r²SCAN+rVV10 gives tetragonal NaInSnSe$_4$ in I$\bar{4}$, #82 a hydrogenic donor ionization energy E$_D$ of 64.0 meV, a hydrogenic donor radius of 13.7 Å and a total (electronic + ionic) dielectric constant ε$_0$ for screening of a point charge of 8.3.
r²SCAN+rVV10 gives AgZnGaSe3 in I-42d a hydrogenic donor ionization energy E$_D$ of 14.3 meV, a hydrogenic donor radius of 49.4 Å and a total (electronic + ionic) dielectric constant ε$_0$ for screening of a point charge of 10.2.